Within transition-state theory on r²SCAN+rVV10, one CO2 molecule in amorphous SiO2 network (diffusion bottleneck of a single cell, in an Si9O9 ring, centered 2.19 Å from the closest atom of the guest-free glass, closest contact d(C–O) = 2.53 Å) (remark: not checked against measurements; a learned potential made the glass; may hold only below about 10^4 Pa; uncertain by an order of magnitude or more; a real film may be far more permeable) is found to have a log10 of that cell's dilute-gas permeability in mol/(m s Pa) at 25 °C of -27.8.